Calculated properties

## the gas-phase dissociative ionization e⁻ + MoCl2(PMe3)2 → MoCl2(PMe3) + PMe3⁺ + 2 e⁻
r2SCAN-D4//ωB97X-D3(BJ) results
remark: not checked against measurements; a ground state's spin is unsure
thermochemical threshold energy at 0 K: 8.98 eV

## gas-phase ion-pair dissociation e⁻ + BiBr₃ → BiBr₂⁺ + Br⁻ + e⁻
CCSD(T)//ωB97X-D3(BJ) results
remark: not checked against measurements
thermochemical threshold energy at 0 K: 7.28 eV

## the gas-phase ion-pair formation e⁻ + Co(CO)2(NO)(OH2) → Co(CO)2(OH2)⁺ + NO⁻ + e⁻
B2GP-PLYP-D3(BJ)//ωB97X-D3(BJ) results
remark: not checked against measurements
thermochemical threshold energy at 0 K: 7.53 eV

## gas-phase dissociative ionization e⁻ + WO(OMe)2 → W(OMe)2⁺ + O + 2 e⁻
PBE0-D3(BJ)//ωB97X-D3(BJ) results
remark: not checked against measurements
thermochemical threshold energy at 0 K: 13.67 eV

## the gas-phase ion-pair formation e⁻ + RuH → Ru⁺ + H⁻ + e⁻
PBE0-D3(BJ)//ωB97X-D3(BJ) results
remark: not checked against measurements; includes a large, rough spin-orbit shift; an atom's spin-orbit lowering may be too small
thermochemical threshold energy at 0 K: 9.29 eV

## the gas-phase dissociative ionization e⁻ + CF3COF → CF3CO⁺ + F + 2 e⁻, parent molecule: trifluoroacetyl fluoride
r2SCAN-D4//ωB97X-D3(BJ) results
thermochemical threshold energy at 0 K: 13.79 eV

## gas-phase dissociative electron attachment e⁻ + 4-MeC6H4NH2 → C6H6N (SMILES Nc1cc[c]cc1) + CH3⁻, parent molecule: 4-methylaniline
B2GP-PLYP-D3(BJ)//ωB97X-D3(BJ) results
remark: not checked against measurements
thermochemical threshold energy at 0 K: 4.46 eV

## electron-impact cracking of CH₃I gas to CH₃⁺ + I + 2e⁻
r2SCAN-D4//ωB97X-D3(BJ) results
thermochemical threshold energy at 0 K: 12.37 eV

## gas-phase ion-pair formation e⁻ + Ni(OMe)2 → Ni(OMe)⁻ + OCH3⁺ (rearranged) + e⁻
PBE0-D3(BJ)//ωB97X-D3(BJ) results
remark: not checked against measurements; a ground state's spin is unsure
thermochemical threshold energy at 0 K: 9.83 eV

## gas-phase dissociative electron attachment e⁻ + Zn(OH)(dmap) → Zn(dmap) + OH⁻, dmap: 1-dimethylamino-2-propoxo
B2GP-PLYP-D3(BJ)//ωB97X-D3(BJ) results
remark: not checked against measurements
thermochemical threshold energy at 0 K: 2.59 eV

## the gas-phase dissociative ionization e⁻ + 4-MeOC6H4NH2 → C6H6NO⁺ (SMILES Nc1ccc([O])cc1) + CH3 + 2 e⁻, parent molecule: 4-methoxyaniline
B2GP-PLYP-D3(BJ)//ωB97X-D3(BJ) results
remark: this method's mean absolute error is over its lab check's limit
thermochemical threshold energy at 0 K: 9.38 eV

## gas-phase dissociative ionization e⁻ + ZnPh → Zn + Ph⁺ + 2 e⁻
CCSD(T)//ωB97X-D3(BJ) results
remark: not checked against measurements
thermochemical threshold energy at 0 K: 9.43 eV

## dipolar dissociation (DD) channel e⁻ + HNiPr₂ → [CH₃]⁻ + [CH₃CHNHCH(CH₃)₂]⁺ + e⁻ (gas phase), parent molecule: diisopropylamine
ωB97M-V//ωB97X-D3(BJ) results
remark: not checked against measurements
thermochemical threshold energy at 0 K: 8.45 eV

## gas-phase dissociative electron attachment e⁻ + InMe(OH) → InMe + OH⁻
CCSD(T)//ωB97X-D3(BJ) results
remark: not checked against measurements
thermochemical threshold energy at 0 K: 0.65 eV

## gas-phase dissociative ionization e⁻ + RhCp(CO) → RhCp + CO⁺ + 2 e⁻
B2GP-PLYP-D3(BJ)//ωB97X-D3(BJ) results
remark: not checked against measurements; a ground state's spin is unsure
thermochemical threshold energy at 0 K: 16.31 eV

## the gas-phase dissociative electron attachment e⁻ + ZrCpCl3 → ZrCl3 + Cp⁻
r2SCAN-D4//ωB97X-D3(BJ) results
remark: not checked against measurements
thermochemical threshold energy at 0 K: 2.35 eV

## electron-attachment-induced dissociation of vapor-phase CF₃OCF=CF₂ into CF₃OCCF₂⁻ and neutral F, parent molecule: perfluoro(methyl vinyl ether)
ωB97M-V//ωB97X-D3(BJ) results
remark: not checked against measurements
thermochemical threshold energy at 0 K: 2.48 eV

## electron-induced loss of a singly charged bromine cation from gas-phase SbBr₂(NH₂) leaving neutral SbBr(NH₂) and 2 free electrons
CCSD(T)//ωB97X-D3(BJ) results
remark: not checked against measurements
thermochemical threshold energy at 0 K: 14.53 eV

## gas-phase dissociative ionization e⁻ + Ru(allyl)I(CO)2 → Ru(allyl)(CO)2 + I⁺ + 2 e⁻
PBE0-D3(BJ)//ωB97X-D3(BJ) results
remark: not checked against measurements; includes a large, rough spin-orbit shift
thermochemical threshold energy at 0 K: 12.52 eV

## gas-phase dissociative ionization e⁻ + MoCp(CO) → MoCp + CO⁺ + 2 e⁻
CCSD(T)//ωB97X-D3(BJ) results
remark: not checked against measurements; some of this molecule's thresholds have a large triples correction; a ground state's spin is unsure
thermochemical threshold energy at 0 K: 16.27 eV

## the gas-phase dissociative ionization e⁻ + 4-MeOC6H4NH2 → C6H6N (SMILES Nc1cc[c]cc1) + OCH3⁺ (rearranged) + 2 e⁻, parent molecule: 4-methoxyaniline
r2SCAN-D4//ωB97X-D3(BJ) results
thermochemical threshold energy at 0 K: 11.40 eV

## ion-pair dissociation of gaseous NiBr into Ni⁺ and Br⁻ by electron impact
ωB97M-V//ωB97X-D3(BJ) results
remark: not checked against measurements
thermochemical threshold energy at 0 K: 7.72 eV

## gas-phase electron-impact dissociative ionization B(NH₂) + e⁻ → NH₂⁺ + B + 2e⁻
B2GP-PLYP-D3(BJ)//ωB97X-D3(BJ) results
remark: not checked against measurements
thermochemical threshold energy at 0 K: 16.59 eV

## the gas-phase dissociative ionization e⁻ + SiMe3(StBu) → SiMe2(StBu) + CH3⁺ + 2 e⁻
B2GP-PLYP-D3(BJ)//ωB97X-D3(BJ) results
remark: not checked against measurements
thermochemical threshold energy at 0 K: 13.49 eV

## gas-phase ion-pair dissociation e⁻ + CFCl₃ → CFCl₂⁺ + Cl⁻ + e⁻
ωB97M-V//ωB97X-D3(BJ) results
remark: not checked against measurements
thermochemical threshold energy at 0 K: 7.75 eV

## gas-phase electron-impact dissociative ionization e + FeBr(CO) → FeBr⁺ + CO + 2e
PBE0-D3(BJ)//ωB97X-D3(BJ) results
remark: not checked against measurements
thermochemical threshold energy at 0 K: 9.57 eV

## the gas-phase dissociative electron attachment e⁻ + FeCpMe(CO) → FeMe(CO) + Cp⁻
PBE0-D3(BJ)//ωB97X-D3(BJ) results
remark: not checked against measurements
thermochemical threshold energy at 0 K: 1.11 eV

## gas-phase dissociative ionization e⁻ + CH2=CMeCOOMe → CH3OC(O)CCH2⁺ (rearranged) + CH3 + 2 e⁻, parent molecule: methyl methacrylate
CCSD(T)//ωB97X-D3(BJ) results
thermochemical threshold energy at 0 K: 12.52 eV

## gas-phase dissociative electron attachment e⁻ + HfMe(OMe) → Hf(OMe) + CH3⁻
B2GP-PLYP-D3(BJ)//ωB97X-D3(BJ) results
remark: not checked against measurements
thermochemical threshold energy at 0 K: 2.97 eV

## the gas-phase ion-pair formation e⁻ + AlF3(OMe2) → AlF3⁻ + Me2O⁺ + e⁻
ωB97M-V//ωB97X-D3(BJ) results
remark: not checked against measurements
thermochemical threshold energy at 0 K: 10.42 eV

## gas-phase ion-pair dissociation e⁻ + ReOF₃ → ReF₃⁺ + O⁻ + e⁻
CCSD(T)//ωB97X-D3(BJ) results
remark: not checked against measurements
thermochemical threshold energy at 0 K: 13.76 eV

## gas-phase dissociative electron attachment e⁻ + InMe(SH) → In(SH)⁻ + CH3
ωB97M-V//ωB97X-D3(BJ) results
remark: not checked against measurements
thermochemical threshold energy at 0 K: 0.41 eV